DFT results

## MgHg3ZnTe5 (#160), -1.2% uniaxial strain parallel to [11-20]
r2SCAN meta-GGA results
length of lattice vector a: 4.577 Å
lattice parameter c: 56.07 Å
crystallographic density Dx: 6.568 g/cc
avg. NN distance rNN: 2.770 Å
min. Hg–1NN distance: 2.818 Å
distance from Hg to its farthest first-shell neighbor: 2.845 Å